First-principles data

amorphous In-Zn mixed oxide with a molar In-to-Zn ratio of 1:3, Zn atom (bonded to 4 O at 1.95 to 2.18 Å), defect-free, quenched sample 5
functional: r2SCAN
remark: such values missed their lab check; a learned potential made the glass
⁶⁷Zn NMR quadrupolar coupling parameter C_Q: -24.6 MHz
asymmetry parameter of the nuclear quadrupole interaction: 0.75

amorphous Ga-Zn mixed oxide with a molar Ga-to-Zn ratio of 1:2, Zn atom (bonded to 5 O; to 4 O without the defect; 2.49 Å from the defect) at interstitial H (charge -1; as a hydroxyl; nearest metals Zn at 2.5 Å, Zn at 2.6 Å, Ga at 2.7 Å, Zn at 2.7 Å and Ga at 2.7 Å)
functional: LAK on r2SCAN geometries
remark: such values missed their lab check; a learned potential made the glass; metals trap two of the electrons, and in HSE06 such forms are almost never as stable as charge +1; includes a lasting rearrangement of the glass
⁶⁷Zn NMR quadrupolar coupling parameter C_Q: -26.9 MHz

amorphous-phase InGaZnO4, Zn atom (bonded to 4 O; 2.92 Å from the defect) at an O vacancy with one H 2.1 Å away (charge -1; as H on metal; the missing O was bonded to 1 Ga and 2 Zn; the metals nearest to the vacant site are Zn at 1.4 Å, Ga at 1.6 Å, Zn at 2.8 Å, Zn at 3.4 Å and Zn at 3.6 Å)
functional: r2SCAN
remark: such values missed their lab check; a learned potential made the glass; metals trap two of the electrons, and in HSE06 such forms are almost never as stable as charge +1; the sign means little, as η is near 1
⁶⁷Zn NMR quadrupolar coupling parameter C_Q: 24.2 MHz
asymmetry parameter of the nuclear quadrupole interaction: 0.93

amorphous In-Zn mixed oxide with a molar In-to-Zn ratio of 1:1, Zn atom (bonded to 4 O; 3.66 Å from the defect) (the lower in coupling of 2 such) at an O vacancy holding one H (charge -1; as H on metal; the missing O was bonded to 1 In and 2 Zn; nearest metals Zn at 1.7 Å, Zn at 1.9 Å, In at 2.1 Å, Zn at 3.3 Å and Zn at 3.5 Å)
functional: LAK on r2SCAN geometries
remark: such values missed their lab check; a learned potential made the glass; it may ionize in a larger cell; metals trap two of the electrons, and in HSE06 such forms are almost never as stable as charge +1
⁶⁷Zn NMR quadrupolar coupling parameter C_Q: -20.6 MHz